Simulation summary

K2CuO2 (I4/mmm) / PBEsol / electronic DOS in a window of about ±0.2 eV centered on the Fermi energy: 0.823 states/eV per atom / spin polarization near the Fermi level: -99.85 % / Hill-averaged shear modulus G_H: 15.23 GPa / VRH-averaged elastic modulus E: 39.53 GPa / c11: 42.25 GPa / c12: 24.20 GPa
CaMg4La5 (P4/mmm, No. 123), (1 1 0)-oriented surface, 5.6 Å thick film / r2SCAN / electronic DOS in a window of about ±0.2 eV centered on the Fermi energy: 1.108 states/eV per atom
Ca2Au3Zn6 (P-62m, No. 189), (10-10)-oriented surface, 19.8 Å thick film / r2SCAN (remark: doubtful) / electronic DOS in a window of about ±0.2 eV centered on the Fermi energy: 0.380 states/eV per atom
Au2AgZn (R-3m, No. 166) / vdW-DF-cx / electronic DOS in a window of about ±0.2 eV centered on the Fermi energy: 0.252 states/eV per atom / mean Fermi velocity ⟨v_F⟩: 11.81 10⁵ m/s